Simulation summary

With PBEsol, we obtain for a niobium-on-titanium substitution in VTiCN (R3m) (1 in 7) a DOS within ~0.4 eV of EF of 0.427 states/eV per atom.

Calculations on the (10-10) face of AgLiCl₂ (R-3m) (4.3 Å film) with PBE yield an E_vac − E_CBM of 3.71 eV.